Formula  Symmetry  System  Method  Remark  Result  lab value
Mg5Ni2ZnSb2Te4  No. 160  -  RPBE  -  Ead of H using RPBE -0.28 eV  -
Sc3SbAs  No. 129  -  DFT-PBEsol  -  formation energy from the elements -1.0 eV atom⁻¹  -
Al4As2Se3  No. 44  -  DFT (r2SCAN)  -  bulk modulus B 47 GPa  -
AuAlO2  R-3m  -  the study of doping limits (r2SCAN, against HSE06's band edges)  -  p-type doping limit above the VBM -2.09 eV; n-type doping limit below the CBM 1.20 eV  -
RuPdZnTe(001) surface  No. 115  -  DFT (r2SCAN)  -  vacuum work function 4.5 eV  -
Ca2Ti5O9  No. 25  -  r2SCAN+U  -  formation energy from the elements -3.0 eV atom⁻¹  -
HfMoO4  I41md  -  DFT (r2SCAN)  -  maximum on-site magnetic moment 1.13 Bohr magnetons; magnetization 0.32 T; abs((N_↑ − N_↓)/(N_↑ + N_↓)) at EF 100 %; energy gain of the FM state over the most stable alternative spin configuration 20 meV per magnetic atom  -
alpha-V2O5  No. 59  -  r2SCAN+rVV10  -  formation energy from the elements -2.5 eV atom⁻¹  formation enthalpy -373 kcal/mol (298 K)
YZr2N3(01-12) surface  No. 164  slab: large  RPBE  -  Ead of H using RPBE -0.16 eV  -
AgHg(001) surface  No. 51  slab: large  DFT (r2SCAN)  -  S adsorption energy (r2SCAN) -0.16 eV  -
Cs2PdAu2  Immm  -  r2SCAN+rVV10  -  density 8.65 g/cm³; energy relative to competing phases 58 meV per atom; cohesive energy of the solid 2.93 eV atom⁻¹; total DOS at the Fermi energy 0.33 per eV per atom  -
InGaS2(011) surface  No. 31  -  r2SCAN+rVV10  -  surface energy per unit area 0.6 J m-2  -
LaLuSi2B2O10  Pc  -  hybrid DFT (HSE06)  -  computed lowest direct bandgap 7.35 eV; density 5.24 g/cm³; energy relative to competing phases 34 meV per atom  -
FeGe16Si6O44(PO4)  No. 5  -  HSEsol  the magnetic order is undecided  net magnetic moment μ 0.1 Bohr magnetons per atom  -
Cd2Zn5Cl12  No. 8  -  r2SCAN+rVV10  -  net magnetic moment μ 0.0 Bohr magnetons per atom  -
Zr2Pb(21-30) surface  No. 194  -  DFT (r2SCAN)  -  vacuum work function 3.8 eV  -